crystal  symmetry  case  functional  remark  result
ZnIn₄P₄S  R3m, No. 160  negative charge carriers (e⁻)  r2SCAN + spin-orbit coupling  -  Seebeck coefficient S at T = 900 K and doping concentration 1e+18 cm⁻³ -364 μV K⁻¹; Seebeck coefficient S at T = 900 K and doping concentration 1e+19 cm⁻³ -183 μV K⁻¹; Seebeck coefficient S at T = 900 K and doping concentration 1e+20 cm⁻³ -74 μV K⁻¹
CsYbBr₃  Pm3̄m, No. 221  hole-type charge carriers  HSE06 + spin-orbit coupling  The holes are so heavy that they may hop rather than move in bands, which the calculation assumes  Seebeck coefficient S at T = 900 K and doping concentration 1e+18 cm⁻³ 898 μV K⁻¹; Seebeck coefficient S at T = 900 K and doping concentration 1e+19 cm⁻³ 699 μV K⁻¹; Seebeck coefficient S at T = 900 K and doping concentration 1e+20 cm⁻³ 501 μV K⁻¹; Seebeck coefficient S at T = 900 K and doping concentration 1e+21 cm⁻³ 301 μV K⁻¹
BaCrO₄ (barium chromate)  Pnma, No. 62  negative charge carriers (e⁻)  HSE06 + spin-orbit coupling  The electrons are so heavy that they may hop rather than move in bands, which the calculation assumes  Seebeck coefficient S at T = 900 K and doping concentration 1e+18 cm⁻³ -877 μV K⁻¹; Seebeck coefficient S at T = 900 K and doping concentration 1e+19 cm⁻³ -679 μV K⁻¹; Seebeck coefficient S at T = 900 K and doping concentration 1e+20 cm⁻³ -480 μV K⁻¹; Seebeck coefficient S at T = 900 K and doping concentration 1e+21 cm⁻³ -281 μV K⁻¹
C₂H₁₈N₈O₈P₂  P1̄, No. 2  negative charge carriers (e⁻)  r2SCAN + spin-orbit coupling  -  Seebeck coefficient S at T = 900 K and doping concentration 1e+18 cm⁻³ -697 μV K⁻¹; Seebeck coefficient S at T = 900 K and doping concentration 1e+19 cm⁻³ -499 μV K⁻¹; Seebeck coefficient S at T = 900 K and doping concentration 1e+20 cm⁻³ -306 μV K⁻¹; Seebeck coefficient S at T = 900 K and doping concentration 1e+21 cm⁻³ -139 μV K⁻¹